Simulation summary

Task: estimate the RPBE result for the (001)-oriented CoSi–N–CoSi sandwich with B20-structure leads and 7.8 interlayer atoms per nm² (listed from the bottom up, close-packed rows parallel) (remark: the same calculation in r2SCAN missed its lab check; an idealized interface; the parted faces rebuild; a lower structure may exist).
Answer: work of separation at the weakest cut 1.78 J/m²

Task: estimate the DFT (PBEsol) result for HfO$_{2}$ (Pca2₁) ((011) film at +1% biaxial strain, uniform polarization reversal with oxygen crossing the cation planes, through Pbcm) (remark: the same calculation in r2SCAN+rVV10 missed its lab check; real films switch at far lower fields).
Answer: intrinsic coercive field from the maximum slope of the switching path, forward 17.6 MV/cm and intrinsic coercive field from the maximum slope of the switching path, backward 17.6 MV/cm

Task: estimate the PBEsol ΔSCF on r2SCAN geometries result for the complex formed by an Al vacancy and a N vacancy in w-aluminium nitride (charge -2, atom: Al with 3 N at 1.90 to 1.91 Å, 1.8 Å from the defect) (remark: such values missed their lab check, which had only other elements).
Answer: E$_{B}$(Al 2p) − E$_{B}$(Al 2p, perfect crystal) -0.64 eV

Q: What does HSE06 on r2SCAN geometries give for Si$_{3}$Ge (space group P-4m2) with 4.17% of the Si atoms replaced by Bi (1.5×10²¹ cm⁻³) (ordered alloy, periodic array of neutral dopants, site beside 2 Si and 2 Ge, at the undoped r2SCAN lattice, site symmetry mm2, no spin-orbit coupling) (remark: this method missed its lab check; another form is close in energy, and other methods may prefer it)?
A: The calculated bandgap shift upon doping, measured between the host-like band edges is -0.066 eV.

Q: What does r2SCAN+rVV10 give for a surface C atom (bonded to 3 H, and to N of the adsorbate; 5.4 Å above the adsorbate-free surface's top heavy atom) beside reacted Sn(NMe2)4 (split into C4H12N2Sn (with no bond to the surface), C2H6N (on Si) and C3H9N (with CH3 from the slab, with no bond to the surface)) on (101) surface of α-cristobalite SiO$_{2}$ bearing 2.4 trimethylsiloxy and 2.4 OH groups per square nanometer (coverage 0.61 per nm²) (remark: one of several forms of this termination; other products may be lower)?
A: The shortest C–H bond length is 1.09 Å, the d$_{max}$(C–H) is 1.10 Å and the carbon–nitrogen bond distance to the adsorbate is 1.46 Å.

Task: estimate the DFT (r2SCAN) result for substitution of Ti by Cl at the coherent interface formed by C54 TiSi$_{2}$(001) and the O-terminated (0001) surface of α-quartz SiO$_{2}$ (one solute atom per 0.59 nm², matched at 1:1 surface cells, rotated by 0.1°, SiO2 strained by -2.9% and -3.4%, with a the shortest axis and c the longest) (remark: not checked against measurements; an idealized interface, with no sites tried inside the SiO2; may not be fully relaxed; the fracture surfaces are metastable; the host has moments that may be an artifact; the conductor would break within itself first; the bare oxygen-rich face may have a lower form).
Answer: E$_{seg}$^FS, substitutional solute from bulk TiSi$_{2}$ to the TiSi$_{2}$ fracture surface (negative = bound) -7.05 eV

Task: estimate the rev-vdW-DF2 result for a (111) slab of orthorhombic scandium monosilicide (ScSi) in Cmcm (outer planes as cut: Si/Sc/Sc/Si at depths of 0.0/0.1/0.7/0.9 Å, axes: 4.0 × 9.9 × 3.7 Å) (remark: not checked against measurements).
Answer: work function 4.3 eV

Q: What does harmonic free energies on RPBE//rev-vdW-DF2 give for F/Pt(111) adlayer system with atomic F (1.29 nm² cell) (remark: rough, and ignores reactions)?
A: The equilibrium surface coverage at 200 °C under 10 Pa of F$_{2}$ is 14.8 per nm², the equilibrium surface coverage at 300 °C under 10 Pa of F$_{2}$ is 14.8 per nm² and the equilibrium surface coverage at 400 °C under 10 Pa of F$_{2}$ is 14.8 per nm².

Q: What does a collision-limit estimate on PBE0-D3(BJ) give for the gas-phase reaction SiMe3Cl → SiMe2Cl + Me (remark: not checked against measurements)?
A: The log10(k∞,max/s⁻¹) at 200 °C is -22.3, the log10(k∞,max/s⁻¹) at 300 °C is -15.1 and the log10(k∞,max/s⁻¹) at 400 °C is -10.1.

Task: estimate the LDA on r2SCAN+rVV10 geometries result for an orthorhombic (Pca2_1) Hf$_{0.5}$Zr$_{0.5}$O$_{2}$(111) ferroelectric capacitor with Ru(0001) electrodes at zero bias (6 cation planes thick, ordered alloy, hcp Ru strained to fit the film, abrupt single-domain model, polarization counted from cubic fluorite, with 1/2 N added for each outermost cation at its top interface, polarized away from the top interface) (remark: not checked against measurements; includes any change in the interface's reconstruction).
Answer: formation energy with respect to the stoichiometric interface and N$_{2}$ at 0 K, without corrections -0.77 eV per N added

Task: estimate the hybrid DFT (HSE06) result for a vacancy of N next to interstitial H in Si2N2O in Cmc21 (charge -1, spin 1/2, about C1 symmetry, nucleus: Si with 1 O at 1.63 Å and 3 N at 1.72 to 1.73 Å, 3.13 Å from the atom with the most spin) (remark: this charge is never the stable one).
Answer: site spin magnetisation (Voronoi-cell integration) 0.015 electrons, site-projected net spin of s character (PAW sphere) 0.005 electrons, N$_{p}$↑ − N$_{p}$↓ in the atom's PAW sphere 0.007 electrons and d-orbital spin population in the atom's PAW sphere 0.001 electrons

Q: What does DFT (LDA) give for an antiparallel HfSe$_{2}$/GaSe heterobilayer with AbbA CbA stacking (HfSe$_{2}$ on top) (sites lettered from the bottom, anions in capitals, strained to a common lattice) (remark: not checked against measurements)?
A: The VB edge position relative to E$_{vac}$ on the upper side is -5.647 eV and the conduction band edge E$_{c}$ relative to the vacuum level on the upper side is -5.305 eV.

Task: estimate the r2SCAN-D4//ωB97X-D3(BJ) result for the gas-phase electron-impact dissociative ionization MoF(OH) + e⁻ → F⁺ + Mo(OH) + 2e⁻ (remark: not checked against measurements).
Answer: thermodynamic threshold energy at 0 K 22.92 eV

Task: estimate the r2SCAN+rVV10//rev-vdW-DF2 result for the reaction Al(CH3)F2* → AlF2* + CH3* on Al/Co-terminated CoAl(110) (remark: the same calculation in rev-vdW-DF2 missed its lab check; no saddle, as the path falls straight to the products; the slab's lower magnetic state isn't used).
Answer: energy of the highest point on the proposed path relative to the adsorbed reactant 0.05 eV and top of the proposed energy profile, with the gas-phase reactant as the zero of energy -1.81 eV

Task: estimate the rev-vdW-DF2 result for adsorbed Al(CH$_{3}$)$_{3}$Br on Al/Sc-terminated Al$_{3}$Sc(111) (remark: an adsorbate has partly split).
Answer: minimum bond length from adsorbed-species bromine to surface scandium 2.77 Å, minimum bond length from adsorbed-species bromine to surface aluminum 2.78 Å, minimum bond length from adsorbed-species carbon to surface scandium 2.79 Å, internal Al-Br bond length of the adsorbate 2.88 Å and d$_{max}$(Al-C) within the adsorbate 2.01 Å

Q: What does HSE06-D3(BJ)//r2SCAN+rVV10 give for the etch reaction YF3(s) + 3 HNMe2(g) → Y(NMe2)3(g) + 3 HF(g) of bulk YF3 in Pnma (remark: only r2SCAN+rVV10 has a lab check's verdict)?
A: The overall reaction energy per atom removed is 8.69 eV.